Relaxed structures from a DFT study of interstitial O in Y2O3 (Ia-3)

They can include metastable forms and reference structures, such as a clean host or a free molecule. Learned potentials proposed many of the starting structures, and made any amorphous part.

A periodic cell (O97Y64, charge -2), relaxed in HSE06:
161
Lattice="0 -10.6089 -10.6089 -10.6089 10.6089 0 10.6089 0 -10.6089" pbc="T T T"
O 6.798 -6.689 -20.182
O 9.568 -9.118 -19.846
O 1.372 -1.041 -19.727
Y 7.611 -5.27 -18.601
Y -2.301 0.004 -18.574
Y 5.305 -2.659 -18.227
Y -0.002 2.662 -18.22
O 9.232 -6.331 -17.414
O 3.916 -4.261 -17.395
O -1.039 -1.484 -17.359
O 1.395 1.075 -17.433
O 6.348 -6.786 -17.302
O 1.036 -3.811 -17.298
O 6.797 -3.92 -16.953
O -1.487 1.399 -16.994
O 3.804 -1.377 -16.939
Y 0.015 0.004 -15.951
Y 7.95 -7.618 -15.914
Y 0.004 -5.276 -15.887
Y 5.304 -5.305 -15.914
Y 2.617 -2.998 -15.879
Y -2.646 -2.287 -15.936
Y -5.278 0.003 -15.885
Y 5.301 -0.007 -15.912
Y 2.655 2.309 -15.916
O 3.824 -6.693 -14.87
O -1.518 -3.907 -14.866
O 9.119 -3.917 -14.867
O 1.466 -1.362 -14.869
O -3.825 1.392 -14.895
O -1.42 -0.956 -14.645
O 1.057 1.506 -14.556
O 4.265 -3.812 -14.529
O -4.257 -1.518 -14.517
O 6.352 -1.49 -14.525
O -1.046 3.832 -14.542
O 3.92 -9.573 -14.42
O 6.689 -6.344 -14.421
O 1.392 -4.286 -14.434
O 3.938 1.054 -14.429
Y 5.339 -7.992 -13.607
Y -0.148 -2.522 -13.487
Y -2.286 -5.327 -13.255
Y 2.991 -5.305 -13.268
Y 2.326 -0.003 -13.258
Y 7.607 -0.002 -13.26
Y -2.301 5.309 -13.263
Y -2.878 -0.149 -13.131
Y 0.005 -7.965 -12.91
Y 5.309 -2.654 -12.911
Y -5.327 -2.646 -12.896
Y 0.014 2.671 -12.925
O 1.399 -6.385 -12.097
O -3.907 -4.257 -12.127
O 6.693 -4.258 -12.099
O -1.446 -1.447 -12.056
O -6.75 -1.04 -12.093
O 3.985 -1.029 -12.105
O -1.404 1.234 -12.134
O 1.39 4.277 -12.087
O 4.279 -6.805 -11.986
O -0.956 -4.036 -12.029
O 1.234 -1.524 -12.013
O -4.26 1.466 -11.971
O 6.352 1.489 -11.993
O 4.259 3.806 -11.993
O -1.039 6.81 -11.99
O 1.491 -9.237 -11.651
O 3.832 -3.933 -11.656
O 1.473 1.367 -11.686
O -1.484 -6.75 -11.649
O -4.035 -1.42 -11.565
O 6.81 -1.381 -11.648
O -1.496 3.985 -11.638
Y -2.522 -2.878 -10.758
Y -0.165 -0.165 -10.774
Y 2.662 -7.611 -10.611
Y -5.276 -5.278 -10.606
Y 0.004 -5.342 -10.594
Y 5.306 -5.308 -10.616
Y -7.965 -2.301 -10.605
Y 2.671 -2.315 -10.596
Y -5.342 0.015 -10.606
Y 5.31 -0.002 -10.606
Y -2.649 2.326 -10.612
Y 7.956 2.293 -10.61
Y 2.638 2.979 -10.617
Y 0.003 5.31 -10.611
Y -2.651 7.607 -10.612
O 1.506 -3.946 -9.552
O 3.814 1.377 -9.568
O -3.82 3.938 -9.555
O 1.493 6.684 -9.561
O -1.494 9.231 -9.585
O -6.824 1.395 -9.535
O -1.524 -1.404 -9.375
O 1.075 -6.823 -9.214
O -4.286 -3.825 -9.218
O -6.385 -1.488 -9.21
O 4.277 -1.478 -9.219
O -1.076 1.473 -9.242
O 1.042 3.814 -9.232
O -4.264 6.803 -9.233
O -1.362 -4.26 -9.143
O 1.367 -1.076 -9.136
O 6.684 1.048 -9.116
O -3.946 1.057 -9.103
O -6.678 4.27 -9.12
O 3.921 4.256 -9.122
O -1.384 6.352 -9.12
Y -0.003 -2.649 -8.283
Y -5.307 2.655 -8.301
Y 5.301 2.658 -8.305
Y -0.001 7.955 -8.316
Y 2.309 -5.307 -7.954
Y 2.979 -0.008 -7.971
Y -3.003 5.307 -7.956
Y 2.305 5.301 -7.951
Y -7.611 -0.002 -7.947
Y -2.315 0.013 -7.938
Y -0.008 2.638 -7.63
Y -5.308 7.962 -7.604
O -3.933 -1.047 -6.777
O 1.377 1.042 -6.795
O -1.384 4.259 -6.803
O -6.684 6.346 -6.793
O -3.928 9.569 -6.804
O 1.054 -3.82 -6.671
O -6.339 1.489 -6.678
O 4.257 1.487 -6.688
O -4.262 3.817 -6.684
O -1.029 -1.496 -6.624
O 3.806 -1.384 -6.35
O 1.487 3.921 -6.353
O -3.826 6.681 -6.365
O -1.478 1.39 -6.332
O -9.119 3.931 -6.339
Y -0.007 -5.303 -5.309
Y -2.653 -2.302 -5.3
Y -0.001 0.003 -5.299
Y 2.658 2.305 -5.308
Y -2.647 3.006 -5.308
Y -5.298 5.311 -5.298
Y -7.956 7.606 -5.302
O 1.489 -1.384 -4.257
O -3.806 1.377 -4.264
O -6.792 3.925 -4.263
O 1.048 1.493 -3.926
O -1.039 3.805 -3.928
O -6.365 6.783 -3.929
O -1.381 -1.039 -3.799
O -3.928 4.244 -3.826
O -9.232 6.345 -3.806
Y -0.002 -2.651 -3.002
Y -5.302 2.653 -3.003
Y 2.293 -0.001 -2.654
Y -7.603 5.301 -2.647
O -1.378 1.024 -1.494
O -9.584 9.115 -1.378
O -6.804 6.681 -1.04
Y -0.002 -0.002 -0.002

A periodic cell (O97Y64), relaxed in HSE06:
161
Lattice="0 -10.6089 -10.6089 -10.6089 10.6089 0 10.6089 0 -10.6089" pbc="T T T"
O 6.799 -6.68 -20.171
O 9.572 -9.116 -19.831
O 1.376 -1.079 -19.698
Y 7.613 -5.306 -18.563
Y -2.3 0 -18.568
Y 5.324 -2.663 -18.198
Y 0.009 2.659 -18.218
O 9.234 -6.345 -17.404
O 3.928 -4.269 -17.407
O 1.364 1.03 -17.365
O 6.355 -6.792 -17.297
O 1.042 -3.822 -17.304
O -1.047 -1.492 -17.298
O 6.805 -3.926 -16.956
O -1.491 1.385 -16.96
O 3.839 -1.424 -16.9
Y 7.96 -7.605 -15.914
Y 5.312 -5.313 -15.913
Y 2.644 -3.027 -15.906
Y -2.659 -2.315 -15.931
Y -0.018 0.004 -15.901
Y 2.659 2.3 -15.904
O 3.819 -6.682 -14.895
O -1.498 -3.93 -14.881
O 9.133 -3.923 -14.862
O 1.488 -1.382 -14.881
O -3.812 1.382 -14.889
O -4.262 -1.495 -14.553
O 4.266 -3.811 -14.538
O 6.37 -1.491 -14.521
O 1.045 1.489 -14.525
O -1.039 3.815 -14.532
O 3.932 -9.56 -14.421
O 6.691 -6.352 -14.421
O 1.366 -4.256 -14.445
O -1.38 -1.058 -14.438
O 3.93 1.044 -14.411
Y 5.305 -7.956 -13.592
Y -0.005 -2.655 -13.621
Y -2.313 -5.311 -13.279
Y 3.01 -5.276 -13.291
Y -2.981 0.005 -13.298
Y 2.302 -0.001 -13.262
Y -2.299 5.306 -13.26
Y 7.619 0 -13.25
Y -0.017 -7.957 -12.928
Y -5.298 -2.682 -12.945
Y 5.308 -2.641 -12.911
Y 0.002 2.651 -12.91
O 4.261 -6.694 -12.064
O 1.345 -6.302 -12.139
O -3.928 -4.279 -12.104
O 6.695 -4.244 -12.109
O -6.65 -1.077 -12.092
O 3.925 -1.032 -12.099
O -1.367 1.039 -12.108
O 1.382 4.258 -12.099
O -1.058 -3.811 -12.006
O 1.038 -1.491 -11.998
O -4.204 1.455 -12.019
O 6.356 1.495 -11.986
O 4.262 3.812 -11.989
O -1.033 6.796 -11.987
O 1.477 -9.191 -11.664
O -1.504 -6.682 -11.665
O 3.81 -3.896 -11.663
O -3.758 -1.419 -11.708
O -1.494 3.92 -11.651
O 6.794 -1.373 -11.647
O 1.492 1.377 -11.649
Y 2.587 -7.482 -10.681
Y -0.027 -5.281 -10.616
Y 5.299 -5.293 -10.628
Y -2.64 -3.02 -10.616
Y -7.946 -2.304 -10.599
Y 2.649 -2.295 -10.613
Y -5.172 -0.128 -10.635
Y -10.586 0.019 -10.592
Y -0.006 0 -10.613
Y 5.305 0.005 -10.608
Y -2.66 2.298 -10.611
Y 7.961 2.306 -10.605
Y 2.653 2.997 -10.609
Y 0.001 5.299 -10.609
Y 5.303 5.3 -10.609
Y -2.649 7.613 -10.613
O -6.333 1.744 -10.349
O 1.475 -3.906 -9.574
O -1.503 -1.382 -9.564
O 3.818 1.383 -9.564
O -3.831 3.915 -9.578
O 1.494 6.677 -9.57
O -1.483 9.233 -9.571
O -7.243 1.508 -9.253
O 0.992 -6.741 -9.23
O -4.266 -3.802 -9.232
O 4.257 -1.485 -9.23
O -6.35 -1.444 -9.196
O -1.052 1.487 -9.229
O 1.045 3.808 -9.229
O -4.257 6.801 -9.237
O -1.388 -4.252 -9.121
O 1.374 -1.036 -9.119
O -3.934 1.011 -9.093
O 6.689 1.049 -9.118
O -6.705 4.321 -9.141
O 3.926 4.257 -9.12
O -1.388 6.339 -9.127
Y -0.002 -2.642 -8.304
Y -5.348 2.652 -8.337
Y 5.307 2.653 -8.305
Y -0.016 7.94 -8.309
Y 2.289 -5.289 -7.964
Y 3 0.003 -7.959
Y -3.017 5.293 -7.976
Y 2.304 5.298 -7.959
Y -2.299 -0.001 -7.942
Y -7.673 -0.117 -7.811
Y -0.002 2.647 -7.61
Y -5.309 7.955 -7.617
O -3.914 -1.055 -6.779
O 1.382 1.043 -6.793
O -1.395 4.254 -6.808
O -6.695 6.357 -6.795
O -3.925 9.56 -6.806
O 1.039 -3.805 -6.681
O -1.035 -1.488 -6.675
O -6.344 1.449 -6.659
O 4.26 1.492 -6.689
O -4.29 3.797 -6.718
O 3.812 -1.377 -6.352
O -9.11 3.92 -6.352
O 1.481 3.921 -6.351
O -3.823 6.673 -6.36
O -1.484 1.379 -6.341
Y -2.637 -2.305 -5.292
Y -5.282 0.001 -5.286
Y 0.013 0.002 -5.294
Y 5.306 0.003 -5.312
Y 2.656 2.306 -5.306
Y -2.666 2.997 -5.323
Y -10.602 5.305 -5.3
Y -5.319 5.293 -5.325
Y -0.013 5.299 -5.318
Y -7.957 7.615 -5.304
O -3.804 1.38 -4.251
O -6.797 3.919 -4.257
O 1.508 -1.371 -4.24
O 1.053 1.492 -3.921
O -1.059 3.807 -3.942
O -6.349 6.782 -3.934
O -1.366 -1.044 -3.803
O -3.932 4.26 -3.837
O -9.223 6.353 -3.812
Y 0.016 -2.646 -2.988
Y -5.301 2.653 -2.997
Y -7.609 5.299 -2.651
Y 2.329 0.018 -2.63
O -1.374 1.042 -1.478
O -9.54 9.134 -1.362
O -6.792 6.681 -1.045

A periodic cell (O97Y64, charge +2), relaxed in HSE06:
161
Lattice="0 -10.6089 -10.6089 -10.6089 10.6089 0 10.6089 0 -10.6089" pbc="T T T"
Y 5.303 -5.308 -21.193
O 6.795 -6.678 -20.161
O 9.581 -9.125 -19.828
O 1.369 -1.053 -19.723
Y 7.612 -5.299 -18.562
Y -2.303 -0.002 -18.562
Y 5.317 -2.633 -18.225
Y 0.012 2.66 -18.216
O 9.236 -6.353 -17.41
O 3.918 -4.202 -17.411
O 1.502 1.085 -17.37
O 6.353 -6.783 -17.289
O 1.034 -3.805 -17.295
O -1.036 -1.495 -17.296
O 6.794 -3.905 -16.963
O 3.816 -1.248 -16.975
O -1.45 1.376 -16.961
Y 7.963 -7.61 -15.918
Y -0.008 -5.288 -15.918
Y 5.309 -5.29 -15.922
Y 2.648 -2.973 -15.922
Y -2.653 -2.325 -15.92
Y 0.003 -0.016 -15.917
Y 5.372 -0.066 -15.803
Y 2.547 2.371 -15.781
O 3.812 -6.673 -14.89
O -1.498 -3.932 -14.865
O 9.118 -3.922 -14.867
O 1.494 -1.37 -14.865
O -3.81 1.37 -14.887
O 1.378 -4.248 -14.452
O 4.252 -3.785 -14.549
O -4.254 -1.515 -14.543
O 6.363 -1.496 -14.518
O 3.913 1.062 -14.45
O 1.018 1.496 -14.514
O -1.037 3.817 -14.533
O 3.92 -9.566 -14.432
O 6.687 -6.345 -14.433
O -1.378 -1.052 -14.449
Y 5.304 -7.956 -13.63
Y -0.001 -2.653 -13.612
Y 2.995 -5.296 -13.294
Y -2.998 -0.008 -13.292
Y -2.306 5.304 -13.271
Y -2.304 -5.3 -13.246
Y 2.302 -0.008 -13.241
Y 7.635 -0.009 -13.214
Y 0.013 -7.96 -12.896
Y -5.293 -2.659 -12.906
Y 5.292 -2.643 -12.913
Y -0.011 2.657 -12.897
O 1.383 -6.339 -12.107
O -3.928 -4.278 -12.102
O 6.684 -4.237 -12.121
O -6.688 -1.065 -12.117
O 3.927 -1.029 -12.099
O -1.38 1.032 -12.111
O 1.366 4.255 -12.072
O 4.264 -6.79 -12.009
O -1.046 -3.818 -11.996
O 1.044 -1.492 -11.992
O -4.271 1.48 -12.003
O 6.353 1.495 -11.968
O -1.048 6.793 -11.98
O 4.255 3.812 -11.948
O 3.808 -3.912 -11.68
O -3.811 -1.394 -11.673
O -1.493 3.921 -11.657
O 1.491 -9.231 -11.65
O -1.488 -6.684 -11.649
O 6.791 -1.378 -11.645
O 1.487 1.379 -11.649
Y 2.614 -7.58 -10.654
Y 5.292 -5.252 -10.673
Y -5.294 -0.06 -10.666
Y -2.611 2.272 -10.658
Y -0.005 -5.295 -10.605
Y -2.645 -3.005 -10.606
Y -7.968 -2.331 -10.635
Y 2.648 -2.302 -10.606
Y 0.007 -0.012 -10.604
Y 5.305 0.004 -10.589
Y 7.957 2.316 -10.587
Y 2.649 2.99 -10.579
Y -0.002 5.296 -10.609
Y -2.653 7.628 -10.63
O 1.499 -3.927 -9.563
O -1.494 -1.382 -9.563
O -6.818 1.359 -9.562
O 3.816 1.375 -9.553
O -3.795 3.941 -9.605
O 1.474 6.684 -9.567
O -1.487 9.226 -9.566
O 1.052 -6.791 -9.227
O -4.257 -3.795 -9.224
O -6.373 -1.5 -9.247
O 4.261 -1.506 -9.226
O -3.916 1.005 -9.198
O -1.049 1.485 -9.228
O 1.028 3.821 -9.213
O -6.688 4.287 -9.205
O -4.251 6.795 -9.242
O -1.378 -4.259 -9.124
O 1.381 -1.047 -9.122
O 6.691 1.047 -9.101
O 3.918 4.26 -9.091
O -1.391 6.347 -9.104
Y -5.292 2.648 -8.668
Y 0.002 -2.655 -8.309
Y 5.305 2.653 -8.288
Y -0.011 7.951 -8.306
Y 2.312 -5.304 -7.96
Y -7.685 -0.067 -8.044
Y -2.302 -0.005 -7.959
Y 3 -0.004 -7.954
Y 2.3 5.31 -7.951
Y -2.961 5.354 -8.022
Y -0.009 2.644 -7.606
Y -5.317 7.942 -7.61
O -3.927 -1.015 -6.768
O 1.38 1.049 -6.801
O -1.494 4.216 -6.764
O -6.678 6.317 -6.762
O -3.921 9.52 -6.8
O 1.051 -3.815 -6.691
O -1.045 -1.498 -6.691
O 4.26 1.48 -6.68
O -4.252 3.427 -6.722
O -5.998 1.858 -6.542
O -5.645 3.24 -6.464
O 3.812 -1.399 -6.352
O -3.829 6.585 -6.351
O -1.471 1.355 -6.329
O -9.119 3.937 -6.331
O 1.453 3.931 -6.349
Y -0.011 -5.291 -5.305
Y -2.626 -2.311 -5.307
Y 0.02 -0.019 -5.308
Y 5.298 -0.011 -5.311
Y 2.647 2.307 -5.31
Y -7.985 7.615 -5.305
Y -2.534 2.912 -5.173
Y -5.377 5.386 -5.176
O 1.492 -1.385 -4.254
O -3.801 1.359 -4.204
O -6.857 3.957 -4.142
O 1.038 1.487 -3.923
O -1.012 3.818 -3.896
O -3.93 4.233 -3.861
O -6.361 6.806 -3.905
O -1.377 -1.044 -3.809
O -9.238 6.355 -3.805
Y -0.004 -2.652 -2.99
Y -5.318 2.656 -2.958
Y 2.305 0 -2.661
Y -7.654 5.319 -2.586
O -1.376 1.05 -1.478
O -9.567 9.119 -1.376
O -6.787 6.688 -1.027
Y -0.017 0.002 -0.012

A periodic cell (O97Y64, charge +1, net moment 1 μB), relaxed in HSE06:
161
Lattice="0 -10.6089 -10.6089 -10.6089 10.6089 0 10.6089 0 -10.6089" pbc="T T T"
O 6.783 -6.685 -20.17
O 9.558 -9.123 -19.837
O 1.363 -1.052 -19.727
Y 7.602 -5.304 -18.564
Y -2.313 0.002 -18.564
Y 5.301 -2.653 -18.221
Y -0.009 2.655 -18.219
O 9.219 -6.35 -17.404
O 3.914 -4.254 -17.406
O 1.38 1.051 -17.404
O 6.34 -6.792 -17.295
O 1.039 -3.802 -17.296
O -1.043 -1.484 -17.295
O 6.784 -3.922 -16.962
O 3.818 -1.369 -16.955
O -1.496 1.381 -16.959
Y 7.945 -7.611 -15.917
Y 0.01 -5.261 -15.909
Y 5.297 -5.305 -15.919
Y 10.593 -5.307 -15.915
Y 2.658 -2.987 -15.913
Y -2.641 -2.292 -15.914
Y 0.004 0.017 -15.915
Y 2.661 2.328 -15.931
O 3.797 -6.683 -14.877
O -1.491 -3.908 -14.861
O 9.105 -3.927 -14.867
O 1.493 -1.364 -14.869
O -3.828 1.371 -14.878
O 4.254 -3.813 -14.536
O -4.266 -1.512 -14.536
O 6.335 -1.482 -14.54
O 1.058 1.511 -14.541
O -1.056 3.812 -14.533
O 3.904 -9.569 -14.427
O 6.673 -6.353 -14.427
O 1.379 -4.24 -14.427
O -1.383 -1.033 -14.432
O 3.939 1.077 -14.446
Y 5.291 -7.96 -13.62
Y 0.005 -2.628 -13.607
Y 2.998 -5.297 -13.27
Y -3.005 0.002 -13.274
Y 2.312 0.018 -13.268
Y -2.318 5.298 -13.266
Y -2.278 -5.273 -13.232
Y 7.605 -0.024 -13.24
Y 0.028 -7.962 -12.862
Y -5.311 -2.638 -12.885
Y 5.292 -2.648 -12.92
Y -0.01 2.649 -12.919
O 1.385 -6.335 -12.086
O -3.933 -4.273 -12.114
O 6.676 -4.258 -12.1
O -6.704 -1.062 -12.11
O 3.921 -1.035 -12.104
O -1.389 1.043 -12.101
O 1.365 4.258 -12.09
O 4.261 -6.791 -11.999
O -1.044 -3.8 -11.983
O 1.045 -1.474 -11.992
O -4.275 1.484 -12.003
O 6.341 1.494 -11.985
O 4.251 3.812 -11.994
O -1.056 6.791 -11.983
O 1.479 -9.235 -11.652
O 3.813 -3.92 -11.655
O -3.816 -1.391 -11.666
O 1.482 1.385 -11.657
O -1.491 -6.678 -11.636
O 6.782 -1.386 -11.648
O -1.505 3.922 -11.648
Y 2.616 -7.588 -10.637
Y -0.002 -5.292 -10.591
Y 5.292 -5.299 -10.622
Y -2.653 -2.998 -10.6
Y -7.976 -2.315 -10.609
Y 2.647 -2.298 -10.612
Y -5.313 -0.048 -10.649
Y -0.001 0.003 -10.609
Y 5.295 0.006 -10.607
Y 10.594 -0.005 -10.607
Y -2.658 2.289 -10.62
Y 7.948 2.307 -10.602
Y 2.646 2.994 -10.602
Y -0.003 5.296 -10.618
Y 5.296 5.299 -10.601
Y -2.662 7.621 -10.629
O 1.496 -3.92 -9.555
O -1.497 -1.377 -9.565
O -6.849 1.331 -9.636
O 3.807 1.379 -9.565
O 1.471 6.68 -9.564
O -1.5 9.223 -9.565
O -3.824 3.909 -9.511
O 1.031 -6.787 -9.224
O -4.264 -3.812 -9.235
O -6.367 -1.506 -9.235
O 4.258 -1.497 -9.228
O -3.94 0.981 -9.191
O -1.064 1.493 -9.22
O 1.026 3.813 -9.224
O -6.724 4.253 -9.176
O -4.251 6.792 -9.229
O -1.386 -4.254 -9.117
O 1.375 -1.04 -9.122
O 6.677 1.044 -9.114
O 3.911 4.257 -9.117
O -1.387 6.345 -9.109
Y -5.417 2.533 -8.505
Y -0.003 -2.651 -8.308
Y 5.297 2.652 -8.299
Y -0.001 7.971 -8.304
Y -7.634 -0.026 -7.956
Y -2.313 -0.003 -7.961
Y 2.996 0.002 -7.96
Y 2.296 5.306 -7.958
Y -2.95 5.365 -8.014
Y 2.313 -5.307 -7.948
Y -0.011 2.646 -7.605
Y -5.316 7.958 -7.611
O -3.928 -1.036 -6.798
O 1.379 1.049 -6.803
O -4.787 3.966 -6.808
O -3.933 9.545 -6.795
O 1.039 -3.814 -6.687
O -1.054 -1.5 -6.691
O -6.369 1.494 -6.744
O 4.25 1.488 -6.68
O -4.016 2.915 -6.706
O -1.481 4.225 -6.72
O -6.671 6.346 -6.744
O 3.8 -1.387 -6.354
O 1.452 3.932 -6.352
O -3.798 6.646 -6.352
O -1.445 1.349 -6.32
O -9.124 3.931 -6.349
Y -2.662 -2.305 -5.305
Y -5.293 0.015 -5.323
Y 0.021 -0.04 -5.315
Y 5.288 -0.007 -5.304
Y 2.634 2.306 -5.303
Y -7.997 7.62 -5.309
Y -2.405 2.886 -5.071
Y -5.321 5.489 -5.124
O 1.483 -1.39 -4.25
O -6.763 3.974 -4.253
O -3.782 1.369 -4.218
O 1.016 1.483 -3.922
O -3.862 4.247 -3.887
O -6.404 6.859 -3.871
O -1.385 -1.051 -3.814
O -0.93 3.871 -3.843
O -9.247 6.343 -3.811
Y -0.017 -2.66 -2.994
Y -5.295 2.662 -3.005
Y 2.289 -0.006 -2.652
Y -7.646 5.306 -2.62
O -1.39 1.048 -1.489
O -9.581 9.116 -1.377
O -6.806 6.676 -1.029

A periodic cell (O97Y64), relaxed in HSE06:
161
Lattice="0 -10.6089 -10.6089 -10.6089 10.6089 0 10.6089 0 -10.6089" pbc="T T T"
Y 5.311 -5.311 -21.211
O 6.8 -6.689 -20.168
O 9.568 -9.133 -19.832
O 1.369 -1.065 -19.718
Y 7.615 -5.307 -18.563
Y -2.299 -0.007 -18.558
Y 5.315 -2.653 -18.217
Y 0.005 2.651 -18.217
O 9.231 -6.354 -17.403
O 3.934 -4.258 -17.406
O 1.39 1.048 -17.403
O 6.356 -6.796 -17.294
O 1.06 -3.81 -17.291
O -1.03 -1.489 -17.29
O 6.802 -3.925 -16.96
O 3.833 -1.379 -16.953
O -1.482 1.376 -16.954
Y 7.961 -7.615 -15.914
Y 0.025 -5.288 -15.912
Y 5.312 -5.309 -15.915
Y 10.607 -5.309 -15.914
Y 2.67 -2.995 -15.911
Y -2.631 -2.304 -15.91
Y 0.017 0.008 -15.913
Y 2.681 2.323 -15.929
O 3.821 -6.689 -14.879
O -1.468 -3.919 -14.856
O 9.113 -3.931 -14.862
O 1.507 -1.372 -14.867
O -3.808 1.368 -14.875
O 4.273 -3.82 -14.538
O -4.253 -1.509 -14.529
O 6.349 -1.488 -14.535
O 1.071 1.503 -14.54
O -1.042 3.807 -14.534
O 3.922 -9.576 -14.419
O 6.689 -6.358 -14.425
O 1.399 -4.244 -14.42
O -1.365 -1.04 -14.423
O 3.949 1.064 -14.436
Y 5.306 -7.965 -13.616
Y 0.018 -2.642 -13.606
Y 3.009 -5.306 -13.27
Y -2.993 -0.007 -13.269
Y 2.323 0.011 -13.265
Y -2.306 5.294 -13.257
Y -2.278 -5.291 -13.248
Y 7.611 -0.021 -13.242
Y 0.015 -7.97 -12.884
Y 5.306 -2.655 -12.915
Y -5.305 -2.645 -12.891
Y 0.007 2.647 -12.917
O 1.382 -6.348 -12.1
O -3.921 -4.272 -12.109
O 6.683 -4.263 -12.103
O -6.695 -1.063 -12.1
O 3.933 -1.038 -12.098
O -1.37 1.033 -12.106
O 1.377 4.255 -12.084
O 4.257 -6.804 -12.015
O -1.036 -3.809 -11.985
O 1.058 -1.481 -11.988
O -4.263 1.47 -12.005
O 6.35 1.488 -11.979
O 4.266 3.812 -11.983
O -1.049 6.781 -11.975
O 1.475 -9.248 -11.655
O 3.811 -3.92 -11.667
O -3.81 -1.394 -11.659
O 1.499 1.381 -11.655
O -1.485 3.909 -11.659
O -1.488 -6.686 -11.642
O 6.793 -1.394 -11.64
Y 2.629 -7.605 -10.635
Y 0.007 -5.303 -10.598
Y 5.292 -5.315 -10.618
Y -2.643 -3.002 -10.605
Y -7.968 -2.318 -10.6
Y 2.659 -2.304 -10.608
Y -5.305 -0.032 -10.63
Y 0.011 0.001 -10.607
Y 5.31 -0.005 -10.601
Y -2.653 2.284 -10.623
Y 7.96 2.299 -10.6
Y 2.66 2.995 -10.601
Y -0.014 5.284 -10.595
Y -2.665 7.586 -10.595
Y -0.007 10.59 -10.601
O 1.499 -3.923 -9.559
O -1.484 -1.38 -9.566
O -6.828 1.34 -9.61
O 3.821 1.377 -9.56
O -3.83 3.899 -9.623
O 1.474 6.672 -9.562
O -1.498 9.209 -9.556
O 1.025 -6.795 -9.228
O -4.251 -3.815 -9.231
O -6.355 -1.509 -9.229
O 4.269 -1.499 -9.222
O -3.92 0.987 -9.17
O -1.041 1.493 -9.222
O 1.054 3.806 -9.221
O -6.753 4.256 -9.217
O -4.268 6.773 -9.217
O -1.377 -4.259 -9.119
O 1.388 -1.044 -9.117
O 6.691 1.04 -9.11
O 3.931 4.257 -9.114
O -1.407 6.313 -9.099
Y -5.371 2.581 -8.429
Y 0.005 -2.655 -8.306
Y 5.311 2.648 -8.299
Y -0.013 7.938 -8.299
Y 2.327 -5.309 -7.954
Y -7.617 -0.023 -7.954
Y -2.298 0.004 -7.961
Y 3.01 -0.003 -7.953
Y -3.026 5.255 -7.954
Y 2.313 5.303 -7.954
Y 0.015 2.653 -7.602
Y -5.3 7.944 -7.6
O -5.037 4.269 -7.045
O -3.912 -1.042 -6.795
O 1.395 1.04 -6.791
O -3.941 3.36 -6.811
O -1.348 4.259 -6.751
O -6.708 6.399 -6.757
O -3.918 9.551 -6.789
O 1.031 -3.817 -6.684
O -1.041 -1.497 -6.687
O -6.353 1.472 -6.719
O 4.271 1.486 -6.679
O -9.11 3.927 -6.351
O 3.811 -1.372 -6.34
O -1.445 1.359 -6.332
O 1.509 3.924 -6.346
O -3.782 6.67 -6.313
Y -2.648 -2.306 -5.302
Y -5.281 0.018 -5.321
Y 0.019 -0.024 -5.306
Y 2.657 2.296 -5.301
Y -7.987 7.623 -5.307
Y -5.302 10.598 -5.302
Y -2.5 2.93 -5.185
Y -5.325 5.431 -5.173
O 1.481 -1.386 -4.244
O -3.778 1.37 -4.223
O -6.781 3.954 -4.225
O 1.039 1.483 -3.92
O -0.98 3.834 -3.878
O -3.885 4.254 -3.858
O -6.398 6.845 -3.883
O -1.379 -1.052 -3.81
O -9.242 6.342 -3.807
Y -0.011 -2.664 -2.987
Y -5.288 2.658 -2.998
Y 2.299 -0.01 -2.647
Y -7.635 5.306 -2.62
O -1.384 1.036 -1.48
O -9.57 9.106 -1.372
O -6.793 6.676 -1.023
